Compound & Space group & Case & Theory & Remark & Conduction band minimum below the vacuum level [eV] & experiment \\
\hline
Na2TiTeO6 & R-3 & (11-20) surface, 5.4 Å film & PBEsol & - & 3.75 & - \\
PbSn5Se6 & C2/m & (010) surface, 12.7 Å film & HSE06 & - & 3.80 & - \\
CsAsH2 (010) & Cm & 11.9 Å thin film & r2SCAN & - & 1.36 & - \\
alpha-cristobalite SiO2 (001) & - & 12.3 Å thin film & SCAN & - & 4.06 & SiO2 (phase not stated): electron affinity = 0.9 eV \\
Al2GaBN4 (100) & I-4 & 8.5 Å thin film & r2SCAN & doubtful: a missing or small moment may come from starting with too little spin, or none & 5.86 & - \\
Ga2Ag2SSe3 (100) & C2 & 16.3 Å thin film & PBEsol & - & 4.99 & - \\
ZrS2I2 & - & As substituting for S (site 2 of 2) in a sheet, 1 in 12 & HISS & - & 4.88 & - \\
ZnCd2Te3 (100) & C2 & 13.5 Å thin film & HSE06 & - & 3.65 & - \\
beta-YF3-type GdF3 (100) & - & 9.8 Å thin film & PBEsol & - & 3.43 & - \\
Ga3In2AsSb4 (010) & Imm2 & 4.4 Å thin film & LDA & - & 4.28 & - \\
KRbS (100) & Pnma & 12.2 Å thin film & N12-SX & - & 0.79 & - \\
Ba4SiGe (11-20) & R-3m & 5.5 Å thin film & HSE06 & - & 1.96 & - \\